{"formula": "ScMoC2", "sg": "P-6m2", "xc": "r2SCAN meta-GGA", "ΔE_f [eV/atom]": -0.39}
{"formula": "L12 Rh₃Ti", "xc": "r2SCAN meta-GGA", "ΔE_f [eV/atom]": -0.67}
{"formula": "NaMnFeF8", "sg": "Imm2", "xc": "DFT (PBE)", "ΔE_f [eV/atom]": -2.31}
{"formula": "Rb3VCl5", "sg": "Cmcm", "xc": "r2SCAN+rVV10", "ΔE_f [eV/atom]": -2.10}
{"formula": "Na2CoSiO4", "sg": "Pc", "xc": "r2SCAN+rVV10", "ΔE_f [eV/atom]": -2.21}
{"formula": "La₂CsBr₅", "sg": "I4/mcm", "xc": "r2SCAN meta-GGA", "ΔE_f [eV/atom]": -2.05}
{"formula": "RhNb₂B₂H", "sg": "P4/mbm", "xc": "r2SCAN meta-GGA", "ΔE_f [eV/atom]": -0.56}
{"formula": "KAgSe", "sg": "I4/mmm", "xc": "DFT (PBE)", "ΔE_f [eV/atom]": -0.68}